Calculated properties

| compound | symmetry | method | remark | magnetic moment per atom [μ_B/atom] |
|---|---|---|---|---|
| rhombohedral Mg₃Zn₃N₄ | No. 155 | HSE | - | 0.0 |
| Mn2Fe6O11 | P1 | r²SCAN | the magnetic order is undecided | 0.0 |
| Cs2Zn3SnAs4 | P42/mcm | r²SCAN+rVV10 | - | 0.0 |
| CuNbI6 | P-1 | r²SCAN+rVV10 | - | 0.0 |
| orthorhombic CrTeBr | No. 59 | r²SCAN+rVV10 | the magnetic order is undecided | 1.0 |
| NdSeS | Immm | r²SCAN+rVV10 | 4f moments left out | 0.0 |
| HgZnSiTe4 | I-4 | r²SCAN | - | 0.0 |
| pyrite-type FeTe₂ | - | GGA-PBE | - | 0.0 |
| orthorhombic Cs₂AgMnCl₅ | No. 31 | r²SCAN | - | 0.0 |
| tetragonal Mn₂BeB₂ | No. 127 | r²SCAN | - | 0.0 |
| orthorhombic EuGa₂ | No. 74 | r²SCAN | - | 2.4 |
| cubic Ti₂BO₄ | No. 227 | GGA-PBE | - | 0.0 |